According to r²SCAN, Ag3CuF8Li3 (space group C2/m) has a shortest Cu–F bond length of 1.88 Å, a shortest Li–F bond length of 2.01 Å and a shortest Ag–F bond length of 2.26 Å.
According to r²SCAN, KO5PuZn (space group C2/c) has a calculated E_g^dir of 1.58 eV and a bandgap calculated with spin–orbit coupling (SOC) of 1.09 eV.
At the r²SCAN level, Al5MnRh6 (space group Cmmm) shows a volume dependence of the magnetic moment, ∂ln m/∂ln V of 0.25 and a K of 208 GPa.
According to r²SCAN+rVV10, LaTiTe3 (space group C2/m) has an EFG tensor eigenvalue V_zz for La of 2.93 ×10²¹ V/m², a (V_xx − V_yy)/V_zz at the La site of 0.54, an absolute value of the nuclear quadrupole coupling constant of lanthanum of 14.6 MHz, a highest-frequency La NQR line of 3.03 MHz, an EFG tensor eigenvalue V_zz for Ti of -3.52 ×10²¹ V/m² and a (V_xx − V_yy)/V_zz at the Ti site of 0.11.